Calculated properties

Ag₆Mo₂O₇F₃Cl [P3m1, trigonal], neutral vacant O site (site 1 of 3), 38-atom simulation cell by r2SCAN → computed widest band gap in the vicinity of the Fermi level 1.912 eV, computed energy separation between the highest filled and lowest empty states 1.912 eV
WAl₃ [Pmm2, orthorhombic], Mo substitutional on W, on 1 of 8 sublattice sites by r2SCAN → lattice parameter a 2.761 angstrom, lattice constant b 4.567 angstrom, cell parameter along the c axis 4.816 angstrom, ⟨d⟩ from the doped site to its 12 NNs 2.780 angstrom, ΔV/V (per-atom volumes) -0.013 %
α-CdP₂, Zn substitutional on P (site 2 of 2), on 1 of 16 sublattice sites by r2SCAN → computed widest band gap in the vicinity of the Fermi level 0.710 eV, computed energy separation between the highest filled and lowest empty states 0.000 eV [experiment: undoped CdP2 (phase not stated): band gap 2.02 eV]
Ga₈P₃As₅ [R3m, rhombohedral], neutral vacant As site (site 3 of 5), 48-atom simulation cell by GAM (remark: doubtful) → net spin magnetization integrated over the cell 0.378 μB, maximum spin magnetic moment on a single atom 0.041 μB
CsHS2O7 [P-1], N substituting for O (site 7 of 7), 1 in 28 by r2SCAN → ΔE_sub 3.9 eV
Y3NiCu2Al3 [P-62m], (10-10) surface, 6.0 Å film by HSEsol → computed band gap Eg 0.0 eV
Sc4CoPd2Zn [R-3m], neutral Sc vacancy (next to 1 Co, 4 Pd, 6 Sc and 3 Zn), 32-atom cell, from the pure elements by r2SCAN+rVV10 → ΔEf 2.3 eV
Zr₃RhNi₂Ga₃ [P6̄2m, hexagonal] by MACE-MPA-0 (machine-learned potential) → volume per atom 16 Å³/atom
Ba₂Mg₂ScBi₄ [C2/m, monoclinic], (001) surface plane, 21.6 Å thin film by HSE06 → computed band gap Eg 0.0 eV
NaLaNiWO6 [P21/m], neutral O vacancy (site 4 of 4), 40-atom cell, from the pure elements by PBEsol (remark: doubtful) → ΔEf 4.1 eV
MoBiO₄ [Pnc2, orthorhombic], neutral antisite Bi on the Mo sublattice, relative to the pure elements, supercell of 24 atoms by r2SCAN → ΔEf 1.8 eV
Cu₂SiS₃ [Cmc2₁, orthorhombic], (100) surface plane, 5.4 Å thin film by LDA → E_vac − E_CBM 3.9 eV